zinc blende AlN with Sc on 66.7% of the cation sites, stress-free, one quasi-random Sc32Al16N48 cell | LDA (remark: not checked against measurements) | energy relative to the rock salt phase 421.0 meV per formula unit
RhCl_ads → Rh_ads + Cl_ads on the (111) surface of rhodium | harmonic transition-state theory on optB88-vdW//rev-vdW-DF2 (remark: the same calculation in rev-vdW-DF2 missed its lab check on barriers) | log10 of the forward rate constant in s⁻¹ at 200 °C 9.7 | log10 of the forward rate constant in s⁻¹ at 300 °C 10.2 | log10 of the forward rate constant in s⁻¹ at 400 °C 10.6 | log10(k_rev/s⁻¹) at 300 °C, per site at unit coverages 10.8
formation of SiH* and iPr-amd* from SiHN(C(CH3)(NCH(CH3)2))(CH(CH3)2)* on the CoSi(100) surface terminated by Co and Si atoms, iPr-amd: N,N'-diisopropylacetamidinate | r2SCAN+rVV10//rev-vdW-DF2 (remark: not checked against measurements; the slab's lower magnetic state isn't used) | energy change of the surface reaction, each species adsorbed on its own -0.16 eV
amorphous TiO2 with 4.1 OH per nm², reaction Hf(NO3)4 → Hf(NO3)3* + NO3*, 1.46 nm² cell | optB88-vdW//r2SCAN+rVV10 (remark: not checked against measurements; one patch of a glass that a learned potential made) | reaction energy with the products still adsorbed and the surface annealed, referenced to the separated reactants -1.68 eV
In-Ga-Zn oxide (amorphous, 1:2:1 metal atomic ratio), O atom (bonded to 1 Ga and 2 Zn; 2.12 Å from the defect) at an O vacancy (charge +2; the missing O was bonded to 1 In and 2 Ga; nearest metals In at 1.8 Å, Ga at 2.1 Å, Ga at 2.9 Å, Zn at 3.2 Å and Ga at 3.3 Å) | r2SCAN (remark: not checked against measurements; a learned potential made the glass; without the cell's charged background, about 0.2 eV higher per unit of positive charge; with the core hole its sign may differ) | initial-state oxygen 1s core-electron binding energy minus its mean value in the film without defects 0.29 eV | change in the atom's initial-state O 1s binding energy on introducing the defect 0.69 eV
gas-phase dissociative ionization e⁻ + tBu-dad → (CH3)3CNCHCHN⁺ (as loosely held pieces) + tBu + 2 e⁻, parent molecule: 1,4-di-tert-butyl-1,4-diazabutadiene | PBE0-D3(BJ)//ωB97X-D3(BJ) | thermodynamic threshold energy at 0 K 9.26 eV
reaction MoO2Br2(g) + 5/2 Si2H6(g) → MoSi2(s) + SiBr2(g) + 2 SiO(g) + 15/2 H2(g) | CCSD(T) with measured sublimation enthalpies and rev-vdW-DF2's formation energy of the solid | reaction enthalpy at 298 K -0.39 eV
the gas-phase dissociation Cu(nacnac)(CO) → Cu(nacnac) + CO, nacnac: N,N'-dimethyl-2,4-pentanediiminato | B2GP-PLYP-D3(BJ)//ωB97X-D3(BJ) (remark: not checked against measurements) | BDE at 0 K 1.56 eV
borophosphosilicate glass with three B and two P to 14 Si (modelled as Si28B6P4O75), reaction B-O + HCl → B-Cl + H-O of one molecule with one B-O bond, at one 1.37 Å bond picked for a low transition state, with the attacked B bonded to 3 O, and the leaving O to 1 B and 1 Si at an angle of 118° to the bond | r2SCAN+rVV10 (remark: the glass is a bond-switching model) | zero-point contribution to the precursor-state energy (referenced to the gas-phase molecule and pristine glass) 0.06 eV
self-supporting (110)-cut sheet of orthorhombic HfO2 (polar space group Pmn2_1, No. 31) made up of 5 layers of cations, indexed on a 3.4 × 5.1 × 3.8 Å cell, at +3% biaxial strain, bare | r2SCAN+rVV10 (remark: not checked against measurements) | ⟨q_Bader⟩ of cations in cation layer 1 (surface layer = 1, average of both faces) 2.61 e | ⟨q_Bader⟩ of cations in cation layer 2 (surface layer = 1, average of both faces) 2.66 e | ⟨q_Bader⟩ of cations in cation layer 3 (surface layer = 1, average of both faces) 2.66 e
m-phase HfO2 (P21/c) with a cerium content of 12.5% of all cations, clamped to the polar phase's (111) plane at +2% biaxial strain, in its own lowest orientation, one quasi-random Hf28Ce4O64 cell | PBEsol (remark: not checked against measurements) | pseudocubic short-axis length 4.996 Å | intermediate edge length of the pseudocubic cell 5.137 Å | longest pseudocubic lattice parameter 5.344 Å
O vacancy filled by one H in amorphous In-Ga-Zn oxide, In:Ga:Zn atomic ratio 2:1:1, mean over 3 sites with 1 In + 2 Ga around the site | HSE06 (remark: a learned potential made the glass; not checked against measurements) | vacancy-filling energy per H relative to H2 gas, with charge 0 empty and +1 filled and the Fermi energy at the conduction-band minimum (negative if favorable) -0.52 eV | vacancy-filling energy per H relative to H2 gas, with charge +2 empty and +1 filled and the Fermi energy at the conduction-band minimum (negative if favorable) -0.07 eV
amorphous gallium zinc oxide (Ga:Zn = 1:1 in atomic ratio) with interstitial hydrogen, charge -1, with H bonded to Zn at 1.64 Å, Zn at 1.69 Å, and 2.51 Å from the nearest O | r2SCAN (remark: a learned potential made the glass; this method's wavenumbers just missed their lab check) | highest harmonic vibrational frequency of H 1698 cm⁻¹ | Bader charge of the hydrogen atom -0.43 e
tantalum nitride (P-6m2), neutral missing Ta atom, removed Ta referred to the pure element | r2SCAN+rVV10 on rescaled r2SCAN geometries (remark: not checked against measurements) | formation enthalpy 3.87 eV
gaseous Fe(O2CH), name: (formato)iron | CCSD(T)//ωB97X-D3(BJ) (remark: not checked against measurements) | vertical detachment energy of the anion 1.45 eV
reaction Al(N(CH3)2)(Cp)* → Al(N(CH3)2)* + (Cp)* on Al-terminated RuAl(100) | harmonic transition-state theory on RPBE//rev-vdW-DF2 | log10 of the forward rate constant in s⁻¹ at 200 °C 7.3 | log10 of the forward rate constant in s⁻¹ at 300 °C 8.2 | log10 of the forward rate constant in s⁻¹ at 400 °C 8.9 | log10(k_rev/s⁻¹) at 300 °C, per site at unit coverages 6.9
Ti_N in free-standing monolayer h-BN | HSE06 (remark: the same atoms are lower as another defect; depends on the cell's size; not checked against measurements) | formation energy when neutral (from hcp Ti and N2 gas) 9.62 eV
Y,Si-codoped polar orthorhombic (Pca2_1) HfO2 with Y on 6.25% and Si on 3.12% of the cation sites and compensating vacancies on 1.56% of the O sites, stress-free, one quasi-random Hf29Y2SiO63 cell, single domain, axis 1 the long one and 3 along the polarization as counted from fluorite | r2SCAN+rVV10 (remark: not checked against measurements) | piezoelectric tensor component d33 -1.2 pm/V | piezoelectric tensor component d31 -1.2 pm/V | piezoelectric tensor component d32 -1.7 pm/V | piezoelectric tensor component d15 0.8 pm/V | piezoelectric tensor component d24 9.3 pm/V | piezoelectric strain coefficient d33,f of a laterally clamped film, along c -2.06 pm/V
tungsten disilicide (I4/mmm), Na diffusion via vacancies, on Si's site, paired with a vacancy of Si | PBEsol on r2SCAN geometries (remark: not checked against measurements; activation energies built on it missed their lab check) | migration energy in the (001) plane 0.99 eV | Em (3D), upper bound 1.78 eV | highest transition-state energy among the impurity hops, referenced to the ground-state impurity–vacancy complex 0.23 eV
gas-phase reaction [Mg(acac)2]2 → 2 Mg(acac)2, acac: acetylacetonato | ωB97M(2)//PBE0-D3(BJ) (remark: not checked against measurements) | ΔH_diss at 298 K 125.9 kJ mol⁻¹
product complex of the gas-phase reaction Hf(CH3O)3Cp + HOSiH2OSiH2OH → Hf(OSiH2OSiH2OH)(CH3O)3 + CpH, singlet; path: direct proton transfer from the second OH; second reactant: a molecular model of a pair of neighbouring silanols; surface modeled: silica | ωB97X-D3(BJ) | distance between the Hf and C atoms whose bond is broken in the reaction 4.22 Å | Hf-C Mayer bond order (bond broken by the reaction) 0.00 | H-O distance (shorter bond that the reaction breaks) 3.15 Å | H-O Mayer bond order (shorter bond that the reaction breaks) 0.00 | H-O distance (longer bond that the reaction breaks) 3.33 Å | H-O Mayer bond order (longer bond that the reaction breaks) 0.00
the gas-phase reaction In(OMe)3 + H2O → In(OH)(OMe)2 + MeOH | transition-state theory on ωB97M(2)//PBE0-D3(BJ) (remark: not checked against measurements; the saddle lies below the separated products; the reactants first form a complex; the barrier from the reactants' complex may be much higher) | log10 of the effective first-order rate constant in s⁻¹ for 100 Pa of coreactant at 400 °C 6.4
α-quartz SiO2(0001) surface at a geminal hydroxyl coverage of 9.7 nm⁻², C atom (in C11H25HfN3; bonded to 3 H and N; 3.5 Å above the adsorbate-free surface's top heavy atom) of reacted HfCp(NMe2)3 (turned into C11H25HfN3 (with H2 from the slab, on O)), coverage 0.70 per nm² | r2SCAN+rVV10 (remark: other products may be lower) | d_C-H 1.09 Å | d_C-N 1.47 Å
MoHCp2 adsorbed on Mo(321) | rev-vdW-DF2 (remark: some starts fell apart, so it may be short-lived) | shortest Mo(adsorbate)–Mo(surface) bond length 2.53 Å | shortest C-Mo distance (adsorbate C, surface Mo) 2.24 Å | shortest H-Mo distance (adsorbate H, surface Mo) 1.91 Å | d_max(Mo-C) within the adsorbate 2.54 Å | longest C–C bond in the adsorbed species 1.54 Å | d(C–H) in the adsorbate 1.14 Å
an isolated pair of neutral Ar and Ru atoms, lowest electronic state found, classical scattering by the repulsive part of the potential, by centre-of-mass energy | scalar-relativistic MP2 (remark: not checked against measurements; less sure, as one determinant describes the pair poorly) | diffusion cross section at 100 eV 3.85 Å² | diffusion cross section at 300 eV 2.39 Å² | diffusion cross section at 1000 eV 1.27 Å² | diffusion cross section at 3000 eV 0.621 Å²
In-Ga-Zn oxide (amorphous, 4:1:1 metal atomic ratio), Ga atom (bonded to 6 O at 1.91 to 2.13 Å), defect-free, quenched sample 4 | r2SCAN with semicore states (remark: such values missed their lab check; a learned potential made the glass) | ⁷¹Ga quadrupolar coupling constant C_Q 11.9 MHz
rhodium silicide (Pnma), 0.2 at.% excess Rh | PBEsol + transition-state theory with r2SCAN vibrations (remark: the same calculation in r2SCAN missed its lab check on diffusion in compounds; a lower path may exist) | Ea(Df.u., ∥ c, 300 °C) for net transport of whole formula units, non-tracer 2.46 eV | common logarithm of the c-axis net-transport diffusivity (not the tracer value) of whole formula units in cm²/s at 100 °C -36.6 | common logarithm of the c-axis net-transport diffusivity (not the tracer value) of whole formula units in cm²/s at 300 °C -25.0 | common logarithm of the c-axis net-transport diffusivity (not the tracer value) of whole formula units in cm²/s at 400 °C -21.8
uncovered (111) face of platinum, Ru atom (in C10H9Ru; bonded to 10 C, and to Pt of the surface) of the adsorbed product of the step RuCp2 → C10H9Ru* + H* (RuCp2 dissociates at a C-H bond of a ring), coverage 0.94 per nm² | RPBE ΔSCF on r2SCAN+rVV10 geometries (remark: its lab check passed, but had no case like this; the program warned about the relaxation's electronic state; its calibration, in a metal, may not carry over; the product may have lower forms; less sure for a transition metal in a compound) | binding energy Eb of the ruthenium 3d5/2 level with respect to the Fermi energy after calibration to one experimental line 280.39 eV
fluorinated (-111) surface of monoclinic ZrO2 with 18.0 F atoms per nm², reaction Zr* + 4 F* + HI(g) → Zr vacancy + ZrF3I(g) + HF(g) at a top Zr atom (originally bonded to already come out onto the surface, 6.4 Å from its site, and has 6 F), in a rebuilt form of the surface, 1.33 nm² cell | rev-vdW-DF2//r2SCAN+rVV10 (remark: r2SCAN+rVV10 missed its lab check on which materials etch; the surface has many rebuilt forms, and lower ones may exist; the surface is metastable, as it has a lower form) | energy of the overall reaction per atom removed 2.38 eV
bare TiN(100), reaction [C2H6N]* + Ru(EtCp)(dmpd) → dmpd* + [C2H6N]Ru(EtCp)* (Ru(EtCp)(dmpd) = (2,4-dimethylpentadienyl)(ethylcyclopentadienyl)ruthenium) at a full inhibitor layer of bis(dimethylamino)dimethylsilane (bound by SiMe2(NMe2)2 → SiC4H12N* + C2H6N*; 1.1 per nm²), less one molecule per cell,, 1.78 nm² cell | r2SCAN+rVV10 (remark: not checked against measurements; a structure isn't fully relaxed; from a constrained structure, not a true saddle; its electronic state is in doubt) | ETS relative to the separated reactants 2.71 eV | ETS − EIS, with the adsorbed state as initial state (IS) 3.93 eV
polar orthorhombic (Pca21) HfO2 with Er on 18.8% of the cation sites and compensating vacancies on 4.69% of the O sites, stress-free, one quasi-random Hf26Er6O61 cell, single domain, axis 1 the long one and 3 along the polarization as counted from fluorite | r2SCAN+rVV10 (remark: not checked against measurements; the polar phase is strongly distorted) | C11 349 GPa | C22 412 GPa | C33 411 GPa | C23 138 GPa | C13 118 GPa | C12 128 GPa
atomic O on the Si-terminated C54-TiSi2(111) surface, axes a < b < c, 1.5 O atoms/nm², most stable site | BEEF-vdW on rescaled rev-vdW-DF2 geometries (remark: the same calculation in rev-vdW-DF2 missed its lab check on pure metals; the clean surface is partly reconstructed) | formation energy of adsorbed O from H2O(g) with H2(g) as by-product (negative means exothermic) -1.07 eV